Calculated properties

[PET-OMat-S (machine-learned potential)] NiFeMn2 (P4mm): elastic constant C44 = 126.9 GPa, Poisson's ratio (Hill average) = 0.214, longitudinal speed of sound in a polycrystal = 5.007 km/s, transverse speed of sound in a polycrystal = 3.019 km/s, elastic Debye temperature = 444.9 K
[DFT (PBEsol)] Fe3VTi2 (P-3m1): formation energy = -0.36 eV per atom
[PBE+D3(BJ)] 2H-WSe2, As_Se, +4.5% biaxial strain in the (0001) plane, 1/16 doping: substitution energy = 1.38 eV
[GLLB-SC] ordered GaTe0.5Se0.5, sheet: calculated band gap = 2.35 eV
[DFT (PBEsol)] AlGa2Li3S5O (Cm): mean distance from O to its 6 nearest neighbours = 2.433 Å, mean distance from S to its 6 nearest neighbours = 2.488 Å
[DFT-LDA] (11-20)-oriented ordered Mg0.25Cd0.75Te surface (R3m), 4.6 Å thin film (remark: doubtful: it includes the strain energy of another functional's geometry): surface energy = 0.37 J/m²
[PBE+D3(BJ)] WNbTe4 (Cm): volume = 24.5 Å³ per atom
[DFT (PBE)] (110)-oriented ordered Sb2Se1.5Te1.5 surface (P-1), 7.0 Å thin film (remark: doubtful: it includes the strain energy of another functional's geometry): surface energy = 0.15 J/m²
[DFT (PBE)] RuLaSr2O6 (R-3), Hf_La, site fraction 1/4 (remark: not the ground state; doubtful): net spin moment of the cell = 11 μB
[DFT (PBE)] Sn2CGe (Cm), Ga_Sn (next to 1 C), site fraction 1/18: density of states within about 0.4 eV of the Fermi level = 0.121 states/eV per atom
[MEAM (force field)] rock-salt NbC (Fm-3m), (001) surface, 6.7 Å film: surface energy = 2.51 J/m²; vs lab value: NbC (Fm-3m): mean surface energy 2.35 J/m²
[DFT (PBEsol)] LuY2LaO6 (P3m1), Sn_Lu, site fraction 1/4 (remark: doubtful): substitution energy = 6.04 eV
[WC] (11-20)-oriented Ru2N surface (R-3m), 6.8 Å thin film (remark: doubtful: it includes the strain energy of another functional's geometry): surface energy = 2.29 J/m²
[DFT (PBEsol)] ordered Ga0.25In0.75Sb (Amm2): calculated gap between filled and empty levels = 0.000 eV
[PBE+D3(BJ)] InBi2SbTeSe5 (Cm): hole mass (harmonic mean over directions) = 0.210 m_e, energy of mixing from Bi2InSbTe6 and Bi2InSbSe6 in the Cm structure = 6.483 meV/atom
[DFT (PBE)] TiNbSi4 (Amm2), (010) surface, 7.1 Å film: surface energy = 1.80 J/m²